bare Ru(0001) versus amorphous SiO2 with 4.1 OH per nm², initial uptake of (1,3-cyclohexadiene)(p-cymene)ruthenium after the inhibitor (dimethylamino)trimethylsilane (100 Pa; a layer with a one-molecule gap in each cell wherever it stays), precursor at 10 Pa
functional: transition-state theory on r2SCAN+rVV10 (no better than guessing on published processes)
remark: this method missed its lab check on sticking probabilities; first steps on ideal surfaces, not a film's selectivity; one patch of a glass that a learned potential made; the limits are for a further step that takes 1 s or no time; the slab has a lower form; this approach missed its lab check on selectivity; uptake on Ru(0001) may be too high; uptake on SiO2 is rough
lower limit of log10 of the uptake-rate ratio Ru(0001)/SiO$_2$ at 150 °C: 12.5
lower limit of log10 of the uptake-rate ratio Ru(0001)/SiO$_2$ at 250 °C: 11.4
upper bound on log10 of the uptake-rate ratio, Ru(0001) to SiO$_2$, at 150 °C: 20.3
upper bound on log10 of the uptake-rate ratio, Ru(0001) to SiO$_2$, at 250 °C: 20.3